Simulation summary

r2SCAN+rVV10 predicts that the (001) face of K2CuNbS4 (space group Fddd, no. 70) (K-terminated, with 2 S beneath) has a γ_surf of 0.20 J/m2. r²SCAN predicts that Cu and Nb on each other's sites in Cu2Nb8O21 (space group C2/m) (charge: 0) (remark: ends as another defect, in which an exchanged atom lies far from the site that it was given) has a close anti-site pair energy of 2.68 eV. r²SCAN gives the (111) face of La3TlC (space group Pm-3m, no. 221) (C-terminated, with La3Tl beneath) an electron work function of 2.78 eV. r²SCAN gives the (100) face of BaPtP (space group P2_13, no. 198) (P-terminated, with BaPt beneath) an electron work function of 2.98 eV. r2SCAN+rVV10 gives the (103) face of BaZnBi2 (space group I4/mmm, no. 139) (Ba-terminated, with Zn beneath) an electron work function of 2.76 eV. r2SCAN with HSE06 band edges gives N on the O site in AgCd2AlO4 (space group I-42m, no. 121) (remark: further charges may be stable) a number of unpaired electrons in the 0 charge state of 1. r2SCAN+rVV10 gives the (101) face of YAsTe (space group Pnma, no. 62) (YTe-terminated, with Te beneath, from the bulk band edges) an electron affinity χ of 3.87 eV. r²SCAN predicts that the (001) face of NbNiGe (space group Pnma, no. 62) (Nb-terminated, with Ge beneath) has an electron work function of 4.12 eV.